Computed values

Compound & Symmetry & Case & Method & Result & experiment \\
\hline
eulytine-type Bi4Ge3O12 & - & magnesium replacing germanium (MgGe), 1 of 6 replaced & DFT-r2SCAN & lattice parameter a 10.52 Å; ⟨d⟩ from the doped site to its 4 NNs 1.952 Å; relative change in mean atomic volume -0.718 % & - \\
Cd3SbClI2 & Pm & Se substituting for I (2-fold site), 1 in 8 & DFT-r2SCAN & lattice parameter a 7.636 Å; unit-cell parameter b 4.464 Å; cell parameter along the c axis 7.772 Å; ⟨d⟩ from the doped site to its 2 NNs 2.490 Å; relative change in mean atomic volume -1.994 % & - \\
monoclinic Ge1 S3 Sn1 & P2_1/c & selenium replacing sulfur (SeS) (site 2 of 3), 1 of 24 replaced & r2SCAN+rVV10 & lattice parameter a 7.323 Å; unit-cell parameter b 10.05 Å; cell parameter along the c axis 6.898 Å; ⟨d⟩ from the doped site to its 2 NNs 2.381 Å; relative change in mean atomic volume 0.261 % & - \\
monoclinic O7 V2 Y2 & C2/m & sulfur replacing oxygen (S_O) (site 3 of 3), 1 of 21 replaced & DFT-r2SCAN & lattice parameter a 6.812 Å; unit-cell parameter b 9.479 Å; cell parameter along the c axis 5.135 Å; average distance from the dopant site to its nearest neighbor 2.216 Å; relative change in mean atomic volume 2.629 % & - \\
antifluorite Na2Se & Fm-3m & - & DFT-r2SCAN & lattice parameter a 6.767 Å & a = 6.823 Å (antifluorite) \\
orthorhombic Cl2 O6 Sr1 & Fdd2 & sulfur replacing chlorine (SCl), 1 of 8 replaced & DFT-r2SCAN & lattice parameter a 11.55 Å; unit-cell parameter b 12.56 Å; cell parameter along the c axis 7.457 Å; ⟨d⟩ from the doped site to its 3 NNs 1.471 Å; relative change in mean atomic volume 0.236 % & - \\
monoclinic Au3 O6 Tl1 & C2/m & - & r2SCAN+rVV10 & lattice parameter a 10.54 Å; unit-cell parameter b 6.728 Å; cell parameter along the c axis 4.057 Å & - \\
C15 NbCr2 & Fd-3m & bismuth replacing chromium (BiCr), 1 of 16 replaced & DFT-r2SCAN & lattice parameter a 7.000 Å; ⟨d⟩ from the doped site to its 6 NNs 2.663 Å; relative change in mean atomic volume 3.763 % & - \\
orthorhombic O7 Sn2 Sr3 & Cmcm & silver replacing strontium (AgSr) (8-fold site), 1 of 6 replaced & DFT-r2SCAN & lattice parameter a 20.42 Å; unit-cell parameter b 5.779 Å; cell parameter along the c axis 5.707 Å; ⟨d⟩ from the doped site to its 8 NNs 2.691 Å; relative change in mean atomic volume -1.186 % & - \\
Cu2ZnSnS4 & I-4 & Au substituting for Cu (site 2 of 2), 1 in 8 & DFT-r2SCAN & lattice parameter a 5.448 Å; cell parameter along the c axis 10.87 Å; ⟨d⟩ from the doped site to its 4 NNs 2.481 Å; relative change in mean atomic volume 1.677 % & - \\
tetragonal Hf1 Rh2 Y2 & P4/mbm & - & DFT-r2SCAN & lattice parameter a 7.029 Å; cell parameter along the c axis 4.366 Å & - \\
rhombohedral Hg1 K2 P2 Rb2 & R-3m & silver replacing mercury (AgHg), 1 of 4 replaced & DFT-r2SCAN & lattice parameter a 5.713 Å; cell parameter along the c axis 28.11 Å; ⟨d⟩ from the doped site to its 2 NNs 2.363 Å; relative change in mean atomic volume -0.577 % & - \\